Simulation summary

Formula, System, Functional, Remark, "Energy of adsorption, negative when adsorption is favorable [eV]"
"CoCp2 adsorbed on Ir(111), with a quarter layer of O in fcc hollows (2×2)", molecularly adsorbed at 0.98 per nm², rev-vdW-DF2, not checked against measurements, -1.83
"AlCl₃/hydroxylated m-ZrO₂(001), bridging OH density 7.5 nm⁻²", molecularly adsorbed at 0.93 per nm², r2SCAN+rVV10, "not checked against measurements; counts from the monomer, though the vapour can be largely dimers", -2.84